Formula	Symmetry	Theory	Result
Sr3HoRhO6	R-3c	DFT-r2SCAN	highest phonon frequency 602 cm-1; highest longitudinal phonon frequency at gamma 602 cm-1; mean phonon frequency 290 cm-1; Debye temperature of the mean phonon frequency 556 K; widest phonon gap 16 cm-1; zero point energy 53.9 meV/atom
Mn(CO3)(O2)	P1	r2SCAN+U+rVV10	highest phonon frequency 1571 cm-1; highest longitudinal phonon frequency at gamma 1571 cm-1
Cu2MgGeSe4	I-42m	DFT-r2SCAN	highest phonon frequency 305 cm-1; highest longitudinal phonon frequency at gamma 303 cm-1; mean phonon frequency 160 cm-1; Debye temperature of the mean phonon frequency 306 K; widest phonon gap 47 cm-1; zero point energy 29.7 meV/atom
Pb2PdBr6	P21/c	r2SCAN+rVV10	highest phonon frequency 250 cm-1; highest longitudinal phonon frequency at gamma 250 cm-1; mean phonon frequency 98 cm-1; Debye temperature of the mean phonon frequency 188 K; widest phonon gap 53 cm-1; zero point energy 18.2 meV/atom